Relaxed structures from a DFT study of the etch step (*Ge)GeH2Cl + HF(g) + H2O(g) → *GeH + GeH2ClF(g) + H2O(g) (HF breaking the last Ge-Ge back bond, with H2O as the proton's relay) on Ge(111), with one H on each top Ge atom

They can include metastable forms, forms that only their symmetry keeps from distorting, and reference structures, such as a clean host or a free molecule. Many lattices were held, and may come from another functional. Learned potentials proposed many of the starting structures, and made any amorphous part.

A slab (1 Cl, 1 F, 55 Ge, 22 H and 1 O atoms), relaxed in r2SCAN+rVV10 with the first 27 atoms held:
80
Lattice="11.9997 0 0 -5.9999 10.3921 0 0 0 27.5" pbc="T T F"
H 0 0 6
H 4 0 6
H 8 0 6
H -2 3.464 6
H 2 3.464 6
H 6 3.464 6
H -4 6.928 6
H 0 6.928 6
H 4 6.928 6
Ge 0 0 7.541
Ge 4 0 7.541
Ge 8 0 7.541
Ge -2 3.464 7.541
Ge 2 3.464 7.541
Ge 6 3.464 7.541
Ge -4 6.928 7.541
Ge 0 6.928 7.541
Ge 4 6.928 7.541
Ge 0 2.309 8.358
Ge 4 2.309 8.358
Ge 8 2.309 8.358
Ge -2 5.773 8.358
Ge 2 5.773 8.358
Ge 6 5.773 8.358
Ge -4 9.237 8.358
Ge 0 9.237 8.358
Ge 4 9.237 8.358
Ge 0.001 2.308 10.793
Ge 4.001 2.316 10.796
Ge 8.003 2.313 10.794
Ge -2 5.769 10.796
Ge 2.006 5.77 10.801
Ge 6.002 5.77 10.8
Ge -3.998 9.237 10.789
Ge 0.003 9.237 10.787
Ge 4.002 9.235 10.796
Ge 2.004 1.153 11.605
Ge 6.003 1.153 11.596
Ge 10.002 1.153 11.611
Ge 0.004 4.616 11.614
Ge 4.006 4.619 11.641
Ge 8.002 4.617 11.631
Ge -1.996 8.082 11.597
Ge 2 8.081 11.613
Ge 6.006 8.081 11.611
Ge 2.005 1.146 14.045
Ge 6.004 1.156 14.031
Ge -2.005 8.083 14.033
Ge 10.004 1.152 14.055
Ge 0.004 4.607 14.059
Ge 4.014 4.615 14.096
Ge 8.003 4.619 14.08
Ge 2.005 8.082 14.056
Ge 6.02 8.084 14.054
Ge 7.999 0.003 14.833
Ge 2.006 3.447 14.842
Ge -0.008 6.926 14.816
Ge 4.018 6.94 14.825
Ge -5.994 10.39 14.845
Ge -1.987 10.388 14.823
Ge 6.014 3.445 14.862
Ge -1.995 3.458 14.854
Ge -3.987 6.93 14.858
H 7.994 0.017 16.385
H 1.987 3.401 16.393
H 6.023 3.357 16.403
H -1.976 3.451 16.405
H -0.058 6.933 16.372
H -3.942 6.963 16.401
H 4.021 7.016 16.364
H -5.99 10.389 16.394
H -1.984 10.386 16.373
H 2.087 5.547 17.364
O 5.868 5.73 17.651
H 1.965 8.162 17.659
H 6.479 5.244 18.215
H 5.212 6.101 18.258
Ge 2.092 6.774 18.255
F 3.634 6.751 19.095
Cl 0.646 6.519 19.803

A slab (1 Cl, 1 F, 55 Ge, 22 H and 1 O atoms), relaxed in r2SCAN+rVV10 with the first 27 atoms held:
80
Lattice="11.9997 0 0 -5.9999 10.3921 0 0 0 27.5" pbc="T T F"
H 0 0 6
H 4 0 6
H 8 0 6
H -2 3.464 6
H 2 3.464 6
H 6 3.464 6
H -4 6.928 6
H 0 6.928 6
H 4 6.928 6
Ge 0 0 7.541
Ge 4 0 7.541
Ge 8 0 7.541
Ge -2 3.464 7.541
Ge 2 3.464 7.541
Ge 6 3.464 7.541
Ge -4 6.928 7.541
Ge 0 6.928 7.541
Ge 4 6.928 7.541
Ge 0 2.309 8.358
Ge 4 2.309 8.358
Ge 8 2.309 8.358
Ge -2 5.773 8.358
Ge 2 5.773 8.358
Ge 6 5.773 8.358
Ge -4 9.237 8.358
Ge 0 9.237 8.358
Ge 4 9.237 8.358
Ge -0.001 2.311 10.793
Ge 4.004 2.305 10.788
Ge 8 2.316 10.799
Ge -2.007 5.767 10.798
Ge 2 5.774 10.792
Ge 6.011 5.771 10.799
Ge -4.002 9.239 10.794
Ge -0.001 9.236 10.792
Ge 4.001 9.239 10.795
Ge 2.003 1.158 11.603
Ge 6.005 1.15 11.611
Ge 10 1.155 11.612
Ge 0.002 4.62 11.609
Ge 4.004 4.615 11.593
Ge -2 8.08 11.604
Ge 2.002 8.082 11.61
Ge 5.999 8.081 11.616
Ge 8.002 4.617 11.654
Ge 2.009 1.157 14.042
Ge -0.003 4.612 14.05
Ge 4.013 4.598 14.026
Ge -1.998 8.083 14.044
Ge 6.004 1.15 14.05
Ge 10.004 1.159 14.052
Ge 8.005 4.612 14.113
Ge 1.996 8.084 14.056
Ge 6.02 8.094 14.064
Ge 0.009 0.017 14.836
Ge 8.009 0 14.846
Ge 2.007 3.467 14.826
Ge -0.003 6.92 14.836
Ge 4.011 6.917 14.804
Ge -1.995 10.389 14.833
Ge 5.998 3.447 14.861
Ge -1.986 3.454 14.869
Ge -3.987 6.934 14.859
H 0.04 0.051 16.381
H -1.932 3.427 16.411
H 5.936 3.4 16.401
H 2.028 3.47 16.379
H -0.015 6.925 16.388
H -3.977 7.014 16.404
H -2.001 10.38 16.384
H 2.007 10.383 16.396
Ge 4.01 6.622 17.211
F 7.919 4.58 17.581
H 4.796 5.393 17.671
H 2.633 6.641 17.875
H 7.811 5.324 18.18
Cl 5.072 8.287 18.197
H 6.871 7.112 18.893
O 7.64 6.566 19.136
H -3.602 7.157 19.073

A slab (1 Cl, 1 F, 55 Ge, 22 H and 1 O atoms), relaxed in r2SCAN+rVV10 with the first 27 atoms held:
80
Lattice="11.9997 0 0 -5.9999 10.3921 0 0 0 27.5" pbc="T T F"
H 0 0 6
H 4 0 6
H 8 0 6
H -2 3.464 6
H 2 3.464 6
H 6 3.464 6
H -4 6.928 6
H 0 6.928 6
H 4 6.928 6
Ge 0 0 7.541
Ge 4 0 7.541
Ge 8 0 7.541
Ge -2 3.464 7.541
Ge 2 3.464 7.541
Ge 6 3.464 7.541
Ge -4 6.928 7.541
Ge 0 6.928 7.541
Ge 4 6.928 7.541
Ge 0 2.309 8.358
Ge 4 2.309 8.358
Ge 8 2.309 8.358
Ge -2 5.773 8.358
Ge 2 5.773 8.358
Ge 6 5.773 8.358
Ge -4 9.237 8.358
Ge 0 9.237 8.358
Ge 4 9.237 8.358
Ge 0.005 2.308 10.795
Ge 4 2.313 10.797
Ge 8 2.309 10.786
Ge -2.001 5.773 10.795
Ge 2 5.775 10.798
Ge 5.999 5.775 10.797
Ge -3.991 9.234 10.794
Ge -0.002 9.234 10.796
Ge 4.003 9.236 10.794
Ge 2.006 1.148 11.615
Ge 6.003 1.154 11.601
Ge 10 1.156 11.596
Ge 0.001 4.618 11.613
Ge 4 4.622 11.624
Ge 7.999 4.615 11.606
Ge -1.996 8.078 11.629
Ge 2.003 8.083 11.616
Ge 6.008 8.086 11.612
Ge 6 1.152 14.038
Ge 9.999 1.157 14.028
Ge 8 4.624 14.046
Ge 2.008 1.13 14.061
Ge -0.006 4.62 14.057
Ge 4.01 4.613 14.075
Ge -1.999 8.077 14.075
Ge 1.995 8.084 14.062
Ge 6.016 8.088 14.058
Ge 8.005 0.008 14.83
Ge 11.983 0.008 14.84
Ge 1.996 3.448 14.815
Ge 6.015 3.454 14.845
Ge 9.996 3.458 14.83
Ge 4.008 6.935 14.833
Ge -3.996 6.921 14.862
Ge 0.002 6.924 14.859
Ge -1.977 10.386 14.853
H 4.096 0.024 16.394
H 8.008 0.023 16.38
H 11.914 0.049 16.382
H 1.981 3.434 16.373
H 6.02 3.443 16.396
H 10 3.443 16.381
H 0.002 6.924 16.406
H 8.005 6.87 16.405
Ge 4.157 7.019 17.25
H 2.287 2.01 17.433
F -4.077 9.286 17.472
H -3.918 10.195 17.72
H 5.446 6.42 17.813
H 3.914 8.411 17.835
O 2.4 1.333 18.118
Cl 2.557 5.786 18.09
H 1.984 1.695 18.907

A slab (1 Cl, 1 F, 55 Ge, 22 H and 1 O atoms), relaxed in r2SCAN+rVV10 with the first 27 atoms held:
80
Lattice="11.9997 0 0 -5.9999 10.3921 0 0 0 27.5" pbc="T T F"
H 0 0 6
H 4 0 6
H 8 0 6
H -2 3.464 6
H 2 3.464 6
H 6 3.464 6
H -4 6.928 6
H 0 6.928 6
H 4 6.928 6
Ge 0 0 7.541
Ge 4 0 7.541
Ge 8 0 7.541
Ge -2 3.464 7.541
Ge 2 3.464 7.541
Ge 6 3.464 7.541
Ge -4 6.928 7.541
Ge 0 6.928 7.541
Ge 4 6.928 7.541
Ge 0 2.309 8.358
Ge 4 2.309 8.358
Ge 8 2.309 8.358
Ge -2 5.773 8.358
Ge 2 5.773 8.358
Ge 6 5.773 8.358
Ge -4 9.237 8.358
Ge 0 9.237 8.358
Ge 4 9.237 8.358
Ge 0.005 2.304 10.796
Ge 3.994 2.313 10.8
Ge 8 2.305 10.784
Ge -2.001 5.774 10.795
Ge 2.004 5.768 10.796
Ge 5.996 5.776 10.797
Ge -3.998 9.242 10.799
Ge -0.006 9.232 10.794
Ge 4.005 9.234 10.794
Ge 2.002 1.153 11.64
Ge 6.001 1.152 11.592
Ge 9.999 1.152 11.599
Ge 0.001 4.616 11.605
Ge 4.003 4.619 11.638
Ge 7.998 4.612 11.592
Ge -2.003 8.081 11.633
Ge 2 8.079 11.598
Ge 6.008 8.084 11.623
Ge 10.007 1.148 14.034
Ge 6.001 1.158 14.025
Ge -0.001 4.6 14.046
Ge 8 4.61 14.024
Ge 2.007 8.087 14.04
Ge 1.996 1.148 14.092
Ge 4.002 4.605 14.094
Ge -2.012 8.088 14.087
Ge 6.011 8.088 14.069
Ge 8 0.007 14.817
Ge 6.02 3.452 14.846
Ge 9.992 3.455 14.822
Ge 0.008 6.916 14.813
Ge 4.006 6.931 14.838
Ge 4.02 0.014 14.853
Ge 11.987 0.001 14.87
Ge 1.991 3.458 14.866
Ge 7.996 6.896 14.853
H 7.998 0.003 16.37
H 11.903 0.038 16.409
H 4.108 0.059 16.396
H 6.064 3.424 16.392
H 1.957 3.46 16.411
H 9.991 3.456 16.373
H 7.996 6.786 16.394
H 0.037 6.898 16.378
Ge 4.037 7.108 17.262
F -4.081 9.215 17.306
H -1.469 7.573 17.413
H -3.289 8.769 17.609
H 2.794 7.803 17.828
H 5.309 7.762 17.804
Cl 3.999 5.111 18.127
O -1.951 8.049 18.106
H -1.318 8.686 18.455

A slab (1 Cl, 1 F, 55 Ge, 22 H and 1 O atoms), relaxed in r2SCAN+rVV10 with the first 27 atoms held:
80
Lattice="11.9997 0 0 -5.9999 10.3921 0 0 0 27.5" pbc="T T F"
H 0 0 6
H 4 0 6
H 8 0 6
H -2 3.464 6
H 2 3.464 6
H 6 3.464 6
H -4 6.928 6
H 0 6.928 6
H 4 6.928 6
Ge 0 0 7.541
Ge 4 0 7.541
Ge 8 0 7.541
Ge -2 3.464 7.541
Ge 2 3.464 7.541
Ge 6 3.464 7.541
Ge -4 6.928 7.541
Ge 0 6.928 7.541
Ge 4 6.928 7.541
Ge 0 2.309 8.358
Ge 4 2.309 8.358
Ge 8 2.309 8.358
Ge -2 5.773 8.358
Ge 2 5.773 8.358
Ge 6 5.773 8.358
Ge -4 9.237 8.358
Ge 0 9.237 8.358
Ge 4 9.237 8.358
Ge -0.001 2.308 10.795
Ge 3.998 2.314 10.794
Ge 7.999 2.312 10.794
Ge -2.004 5.767 10.797
Ge 2.003 5.771 10.801
Ge 5.999 5.77 10.798
Ge -4.001 9.238 10.788
Ge 0 9.236 10.79
Ge 3.999 9.236 10.797
Ge 2.002 1.153 11.607
Ge 5.999 1.152 11.6
Ge 9.999 1.154 11.611
Ge 0.002 4.616 11.617
Ge 4.003 4.618 11.635
Ge 7.998 4.616 11.629
Ge -2.001 8.081 11.597
Ge 1.998 8.081 11.62
Ge 6.004 8.082 11.61
Ge 2.002 1.144 14.049
Ge 6 1.155 14.037
Ge -2.012 8.082 14.032
Ge 10.002 1.153 14.054
Ge 0.002 4.608 14.065
Ge 4.011 4.611 14.088
Ge 7.998 4.619 14.077
Ge 2.004 8.081 14.066
Ge 6.017 8.083 14.052
Ge 7.998 0.005 14.837
Ge 2.004 3.446 14.844
Ge -0.016 6.928 14.817
Ge 4.019 6.934 14.823
Ge -5.998 10.389 14.845
Ge -1.991 10.386 14.828
Ge 6.01 3.446 14.863
Ge 10.001 3.459 14.853
Ge -3.992 6.928 14.86
H 7.996 0.03 16.389
H -1.983 3.449 16.403
H 1.995 3.4 16.395
H 6.016 3.376 16.406
H -0.081 6.941 16.373
H -3.951 6.961 16.402
H 4.038 6.994 16.363
H -5.996 10.388 16.395
H -1.987 10.375 16.379
H 2.028 5.549 17.291
H 2.014 8.168 17.582
O 5.907 5.795 17.687
Ge 2.045 6.776 18.182
H 6.501 5.323 18.279
H 5.191 6.107 18.26
F 3.546 6.676 19.088
Cl 0.511 6.597 19.655

A slab (1 Cl, 1 F, 55 Ge, 22 H and 1 O atoms), relaxed in r2SCAN+rVV10 with the first 27 atoms held:
80
Lattice="11.9997 0 0 -5.9999 10.3921 0 0 0 27.5" pbc="T T F"
H 0 0 6
H 4 0 6
H 8 0 6
H -2 3.464 6
H 2 3.464 6
H 6 3.464 6
H -4 6.928 6
H 0 6.928 6
H 4 6.928 6
Ge 0 0 7.541
Ge 4 0 7.541
Ge 8 0 7.541
Ge -2 3.464 7.541
Ge 2 3.464 7.541
Ge 6 3.464 7.541
Ge -4 6.928 7.541
Ge 0 6.928 7.541
Ge 4 6.928 7.541
Ge 0 2.309 8.358
Ge 4 2.309 8.358
Ge 8 2.309 8.358
Ge -2 5.773 8.358
Ge 2 5.773 8.358
Ge 6 5.773 8.358
Ge -4 9.237 8.358
Ge 0 9.237 8.358
Ge 4 9.237 8.358
Ge 0 2.31 10.794
Ge 4.006 2.301 10.788
Ge 8.002 2.318 10.801
Ge -2.007 5.767 10.799
Ge 2 5.77 10.793
Ge 6.011 5.77 10.8
Ge -3.999 9.238 10.794
Ge 0.004 9.233 10.792
Ge 4.002 9.239 10.798
Ge 6.008 1.148 11.608
Ge 2.004 1.155 11.605
Ge 10.002 1.156 11.617
Ge 0 4.618 11.612
Ge 4.006 4.611 11.59
Ge -1.997 8.08 11.602
Ge 2.005 8.078 11.614
Ge 6.001 8.082 11.617
Ge 8.002 4.618 11.66
Ge 6.009 1.15 14.047
Ge 2.007 1.153 14.044
Ge 4.011 4.594 14.025
Ge -2 8.083 14.039
Ge 10.004 1.16 14.06
Ge -0.004 4.609 14.054
Ge 8.002 4.617 14.119
Ge 1.993 8.081 14.062
Ge 6.013 8.092 14.063
Ge 0.009 0.013 14.845
Ge 2.006 3.462 14.828
Ge -0.008 6.918 14.837
Ge 4.007 6.911 14.805
Ge -1.991 10.388 14.829
Ge 5.997 3.447 14.862
Ge -1.991 3.458 14.877
Ge -3.99 6.94 14.857
Ge 2.01 10.391 14.85
H 0.044 0.036 16.389
H -1.951 3.439 16.422
H 5.943 3.401 16.403
H 2.028 3.467 16.38
H -0.032 6.923 16.388
H -3.973 7.023 16.4
H -1.996 10.375 16.381
H 2.007 10.386 16.399
Ge 4.023 6.609 17.209
F 7.752 4.746 17.711
H 4.961 5.498 17.685
H 2.637 6.447 17.838
Cl 4.843 8.401 18.204
H 7.675 5.528 18.262
H 6.732 7.355 18.899
H -3.736 7.454 19.001
O 7.529 6.846 19.13

A slab (1 Cl, 1 F, 55 Ge, 22 H and 1 O atoms), relaxed in r2SCAN+rVV10 with the first 27 atoms held:
80
Lattice="11.9997 0 0 -5.9999 10.3921 0 0 0 27.5" pbc="T T F"
H 0 0 6
H 4 0 6
H 8 0 6
H -2 3.464 6
H 2 3.464 6
H 6 3.464 6
H -4 6.928 6
H 0 6.928 6
H 4 6.928 6
Ge 0 0 7.541
Ge 4 0 7.541
Ge 8 0 7.541
Ge -2 3.464 7.541
Ge 2 3.464 7.541
Ge 6 3.464 7.541
Ge -4 6.928 7.541
Ge 0 6.928 7.541
Ge 4 6.928 7.541
Ge 0 2.309 8.358
Ge 4 2.309 8.358
Ge 8 2.309 8.358
Ge -2 5.773 8.358
Ge 2 5.773 8.358
Ge 6 5.773 8.358
Ge -4 9.237 8.358
Ge 0 9.237 8.358
Ge 4 9.237 8.358
Ge 0 2.312 10.794
Ge 4.002 2.322 10.8
Ge 7.996 2.307 10.792
Ge -1.996 5.769 10.795
Ge 2.01 5.776 10.798
Ge 5.991 5.767 10.793
Ge -4.001 9.234 10.795
Ge 0.012 9.231 10.799
Ge 3.992 9.233 10.793
Ge 2.004 1.154 11.602
Ge 5.997 1.15 11.61
Ge 10 1.154 11.603
Ge 0.009 4.62 11.614
Ge 7.999 4.617 11.605
Ge -1.995 8.081 11.605
Ge 2.008 8.076 11.643
Ge 5.996 8.077 11.596
Ge 4 4.624 11.652
Ge 2.018 1.165 14.046
Ge 9.975 1.16 14.047
Ge 5.895 8.021 14.038
Ge -1.973 8.079 14.05
Ge 6.007 1.155 14.053
Ge 0.008 4.613 14.058
Ge 7.989 4.583 14.052
Ge 4.002 4.723 14.102
Ge 2.105 8.025 14.091
Ge 7.983 6.928 14.733
Ge 5.999 10.369 14.738
Ge -1.992 3.464 14.846
Ge 2.026 3.475 14.833
Ge 5.968 3.466 14.842
Ge 0.038 6.929 14.829
Ge -1.991 10.386 14.834
Ge 1.997 10.359 14.829
Ge 4.024 6.931 15.219
H 7.99 6.891 16.329
H 5.971 10.38 16.334
H 8.017 0.036 16.382
H 1.987 3.421 16.386
H 6.021 3.454 16.394
H 10 3.455 16.397
H -0.006 6.909 16.387
H -1.997 10.379 16.387
H 7.016 7.706 17.068
H 6.206 9.107 17.073
H 2.272 8.274 17.41
H 2.507 5.576 17.47
O 6.446 8.311 17.639
H 5.586 7.814 17.941
Ge 2.757 6.969 18.001
F 4.485 7.165 18.533
Cl 1.958 6.933 20.02

A slab (1 Cl, 1 F, 55 Ge, 22 H and 1 O atoms), relaxed in r2SCAN+rVV10 with the first 27 atoms held:
80
Lattice="11.9997 0 0 -5.9999 10.3921 0 0 0 27.5" pbc="T T F"
H 0 0 6
H 4 0 6
H 8 0 6
H -2 3.464 6
H 2 3.464 6
H 6 3.464 6
H -4 6.928 6
H 0 6.928 6
H 4 6.928 6
Ge 0 0 7.541
Ge 4 0 7.541
Ge 8 0 7.541
Ge -2 3.464 7.541
Ge 2 3.464 7.541
Ge 6 3.464 7.541
Ge -4 6.928 7.541
Ge 0 6.928 7.541
Ge 4 6.928 7.541
Ge 0 2.309 8.358
Ge 4 2.309 8.358
Ge 8 2.309 8.358
Ge -2 5.773 8.358
Ge 2 5.773 8.358
Ge 6 5.773 8.358
Ge -4 9.237 8.358
Ge 0 9.237 8.358
Ge 4 9.237 8.358
Ge -0.001 2.313 10.794
Ge 4.002 2.324 10.799
Ge 7.999 2.309 10.793
Ge -1.996 5.772 10.795
Ge 2.01 5.778 10.797
Ge 5.991 5.769 10.795
Ge -4.002 9.237 10.794
Ge 0.014 9.236 10.797
Ge 3.993 9.235 10.793
Ge 2.003 1.156 11.6
Ge 5.998 1.154 11.608
Ge 10.002 1.154 11.607
Ge 0.009 4.622 11.611
Ge 8.001 4.619 11.606
Ge -1.994 8.086 11.599
Ge 2.007 8.078 11.641
Ge 5.996 8.08 11.602
Ge 4 4.626 11.653
Ge 2.021 1.166 14.043
Ge 5.899 8.026 14.045
Ge -1.97 8.086 14.044
Ge 6.008 1.157 14.05
Ge 9.98 1.16 14.054
Ge 0.009 4.617 14.055
Ge 7.993 4.585 14.052
Ge 4.002 4.72 14.104
Ge 2.101 8.03 14.087
Ge 7.989 6.932 14.729
Ge 6.005 10.371 14.748
Ge -1.989 3.467 14.848
Ge 2.024 3.475 14.832
Ge 5.971 3.466 14.84
Ge 0.037 6.932 14.825
Ge -1.99 10.39 14.837
Ge 1.997 10.362 14.829
Ge 4.019 6.932 15.209
H 8 6.898 16.325
H 5.992 10.383 16.345
H 8.01 0.031 16.383
H 1.983 3.426 16.385
H -1.994 3.461 16.399
H 6.025 3.451 16.392
H -0.005 6.913 16.383
H -1.998 10.383 16.391
H 7.045 7.704 17.071
H 6.23 9.1 17.095
H 2.473 5.554 17.431
H 2.284 8.267 17.394
O 6.472 8.3 17.65
Ge 2.794 6.946 17.929
H 5.608 7.789 17.936
F 4.527 7.103 18.483
Cl 2.026 6.913 19.971

A slab (1 Cl, 1 F, 55 Ge, 22 H and 1 O atoms), relaxed in r2SCAN+rVV10 with the first 27 atoms held:
80
Lattice="11.9997 0 0 -5.9999 10.3921 0 0 0 27.5" pbc="T T F"
H 0 0 6
H 4 0 6
H 8 0 6
H -2 3.464 6
H 2 3.464 6
H 6 3.464 6
H -4 6.928 6
H 0 6.928 6
H 4 6.928 6
Ge 0 0 7.541
Ge 4 0 7.541
Ge 8 0 7.541
Ge -2 3.464 7.541
Ge 2 3.464 7.541
Ge 6 3.464 7.541
Ge -4 6.928 7.541
Ge 0 6.928 7.541
Ge 4 6.928 7.541
Ge 0 2.309 8.358
Ge 4 2.309 8.358
Ge 8 2.309 8.358
Ge -2 5.773 8.358
Ge 2 5.773 8.358
Ge 6 5.773 8.358
Ge -4 9.237 8.358
Ge 0 9.237 8.358
Ge 4 9.237 8.358
Ge 0 2.31 10.793
Ge 4.002 2.307 10.789
Ge 8 2.31 10.793
Ge -2 5.773 10.794
Ge 2.001 5.776 10.797
Ge 6.001 5.78 10.797
Ge -4.007 9.235 10.793
Ge 0.004 9.235 10.796
Ge 4.003 9.233 10.802
Ge 2.003 1.152 11.602
Ge 6.002 1.153 11.608
Ge 10.001 1.154 11.608
Ge 0.002 4.618 11.61
Ge 4.003 4.614 11.602
Ge 8 4.619 11.612
Ge -2.001 8.084 11.603
Ge 2.003 8.082 11.633
Ge 6.002 8.083 11.643
Ge 2.001 1.148 14.041
Ge 10.007 1.157 14.049
Ge 4.006 4.609 14.04
Ge -2.012 8.084 14.043
Ge 6.002 1.154 14.05
Ge 0 4.611 14.054
Ge 8.001 4.623 14.056
Ge 2.006 8.082 14.085
Ge 6.009 8.09 14.096
Ge 8.007 0.011 14.845
Ge 2.007 3.454 14.825
Ge 6.005 3.462 14.842
Ge 9.998 3.463 14.845
Ge -0.015 6.925 14.824
Ge 4.015 6.91 14.829
Ge -1.996 10.39 14.835
Ge 0.004 0.013 14.857
Ge -3.993 6.923 14.864
H 8.012 0.041 16.396
H 0.017 0.059 16.401
H 2.014 3.432 16.377
H -1.991 3.465 16.396
H 5.996 3.464 16.391
H 4.034 6.848 16.369
H -3.948 6.909 16.408
H -0.069 6.921 16.38
H -1.992 10.384 16.386
H 1.986 5.554 17.537
H 2.073 8.188 17.509
O 5.776 8.086 17.834
Ge 2.07 6.878 18.272
H 5.139 7.626 18.399
H 6.369 8.529 18.448
F 3.585 6.831 19.157
Cl 0.572 6.945 19.787
